Simulation summary

[DFT-r2SCAN] tetragonal LaFe2Si2 [I4/mmm, No. 139] (remark: doubtful): mean atomic volume = 16 Å³/atom
[DFT-r2SCAN] cubic W3Rh [Pm-3m, No. 221]: mean atomic volume = 15 Å³/atom